First-principles data

At the PBEsol level, orthorhombic Ga3Al2As2P3 (space group #22) shows a me* of 0.31 m₀.
According to PBEsol, MgV2O6 (space group C2/m) (remark: doubtful) has a me* of 2.69 m₀.